clean gold (111) surface, ordered monolayer of the sulfonic acid C8H18O3S (R-SO3H → RSO3* + ½ H2, R = octyl), 4.58 molecules/nm², 1 per cell; rev-vdW-DF2 (remark: without the herringbone reconstruction); number of tail bonds in the gauche conformation 0 per cell; avg. no. of bonds to substrate 2 per molecule; mean bond length between adsorbate O and surface Au 2.31 Å